Formula; Symmetry; System; Theory; Remark; Result
monoclinic HfO2; P21/c; N on O's site next to Ta on Hf's site, on the O site with 3 Hf neighbours at a mean 2.08 Å, net spin 1 μB at charge +3 and 0 μB at charge +2, in a metastable form at charge +3; HISS; "one charge is never the lowest (negative U); the pair isn't bound at some charges; such values missed their lab check"; "lattice relaxation energy in charge state +3, starting from the relaxed structure of charge state +2 1.44 eV; mean number of phonons emitted (Huang–Rhys factor) on relaxing in charge state +3 from the charge +2 geometry 36; effective phonon energy ħΩ in charge state +3, along the +3/+2 configuration coordinate 36 meV; lattice relaxation energy in charge state +2, starting from the relaxed structure of charge state +3 1.46 eV; mean number of phonons emitted (Huang–Rhys factor) on relaxing in charge state +2 from the charge +3 geometry 35; effective phonon energy ħΩ in charge state +2, along the +3/+2 configuration coordinate 37 meV"
Ti5Si3; P63/mcm; V migration by the vacancy mechanism, on Ti's site, paired with a vacancy of Ti; optB86b-vdW on r2SCAN geometries; not checked against measurements; solute–vacancy binding energy (positive = attractive) 0.02 eV
individual Pt adatom on Ir(111) at +3% (tensile) in-plane biaxial strain; -; -; DFT (PBEsol); the same calculation in r2SCAN+rVV10 missed its lab check on metal adatoms; adsorption energy relative to the free atom (negative = bound) -5.605 eV
Ag adatom at a close-packed Rh(100) step; -; -; DFT (PBEsol); -; energy at the lower step edge relative to the terrace -0.309 eV
OsAl; No. 221; dissolved Re, element-rich limits at μi = μi(pure element) or where a vacancy formation energy reaches zero, other compounds neglected; r2SCAN meta-GGA; this method missed its lab check; "Os-rich equilibrium activation enthalpy of diffusion via V_Al, with its most stable site as the zero of energy 7.58 eV; activation energy for Al-vacancy-mediated diffusion at equilibrium under Al-rich conditions, referenced to the most stable site 9.40 eV"
Ru₂Al₃; No. 139; Ga_{Al}, lowest-energy inequivalent site, rich limits bounded by the elemental phases or spontaneous vacancy formation, competing compounds not considered; r2SCAN meta-GGA; not checked against measurements; "dissolution energy of Ga from bulk Ga (Ru-rich) -0.65 eV; dissolution energy of Ga from bulk Ga (Al-rich) 0.62 eV"
Al substituting for Ni at the coincidence interface of Si-terminated NiSi₂(111) with Ti-terminated TiN(111); -; solute coverage 1 atom per 0.88 nm², 7:12 coincidence cell, 10.9° rotation, TiN strained -2.8% and -2.8%; RPBE; "the same calculation in r2SCAN missed its lab check; an idealized interface, with no sites tried inside the TiN; the conductor would break within itself first"; solute-induced change in the work of separation per solute atom in the Rice-Wang model, solute on the NiSi₂ side after fracture (negative = embrittling) 0.41 eV
gaseous 2,2,2-trifluoroethanol (CF3CH2OH); -; O atom (bonded to H and C), free gas-phase molecule; all-electron r2SCAN ΔSCF on r2SCAN+rVV10 geometries; -; O 1s BE shift from O with 2 bonded H neighbors in H₂O vapor -0.02 eV
Be-doped antipolar orthorhombic Pbca Hf₀.₅Zr₀.₅O₂ with 3.12% Be on the cation sites and 1.56% charge-compensating O vacancies on the O sites; -; +2% biaxial strain relative to the polar phase's (111) plane, lowest-energy orientation for this phase, one Zr₁₆Hf₁₅BeO₆₃ SQS cell; DFT-LDA; not checked against measurements; energy relative to the polar orthorhombic Pca2_1 film 9.3 meV per formula unit
amorphous SiO₂ surface with 4.1 OH groups per nm²; -; "band of the Si-O stretch of OH bonded to Ru and Si (one mode per cell) at the reacting site before the step O-H* + O-Ru(EtCp)* → (O)2Ru* + EtCpH (earlier: Ru(EtCp)(dmpd) binds at O-H and loses dmpd as Hdmpd; dmpd = 2,4-dimethylpentadienyl), computational cell 1.5 nm² in area"; rev-vdW-DF2; "not checked against measurements; one small patch, and a learned potential made the glass"; infrared intensity per cell for polarization perpendicular to the surface 0.5 km/mol
amorphous InZnO_x (In/Zn = 1/3); -; "Zn atom (bonded to 5 O; 3.01 Å from the defect) at an O vacancy (charge +2; the missing O was bonded to 4 Zn; nearest metals Zn at 1.8 Å, Zn at 1.9 Å, Zn at 2.0 Å, Zn at 2.1 Å and Zn at 3.0 Å)"; r2SCAN meta-GGA; "such values missed their lab check; a learned potential made the glass"; "⁶⁷Zn quadrupole coupling C_Q (eQV_zz/h) 18.6 MHz; EFG asymmetry parameter η 0.36"
TiSi2; Fddd; interstitial P, P takes a site of Si and pushes that atom out, under 1 bar each of PH3 and H2, if no compound forms; RPBE on rescaled r2SCAN geometries; "not checked against measurements; the lowest interstitial has a host atom off its site, which may take a high barrier to reach; in the undisturbed crystal it would dissolve less, bind to vacancies more strongly and perhaps move faster"; "log₁₀ solubility of P (P/host atomic ratio) at 100 °C -27.8; log₁₀ solubility of P (P/host atomic ratio) at 400 °C -14.7; log₁₀ solubility of P (P/host atomic ratio) at 800 °C -8.5"